ωB97M-V/SMD//B3LYP-D4 predicts that the aqueous GeH2(SiH3)-SiH3 + HF2⁻ reaction (Ge–Si cleavage, SiGe cluster model) (no additional explicit H2O molecules, 1 mol/L etchant, direct route without an adduct) (remark: this method missed its lab check; with so few waters the barrier may be far off; ωB97M-V's barriers for Ge and SiGe are far above those from measured etch rates) has a gas-phase ΔE_el part of the activation Gibbs energy at 25 °C of 28.2 kJ/mol, an implicit-solvent correction to the activation free energy at 25 °C of 86.2 kJ/mol, a zero-point component ΔE_ZPE of the Gibbs activation energy at 25 °C of -8.3 kJ/mol, a thermal enthalpy term in the activation free energy at 25 °C of 4.0 kJ/mol and an entropic contribution (−TΔS‡) to the Gibbs free energy of activation at 25 °C of 29.0 kJ/mol.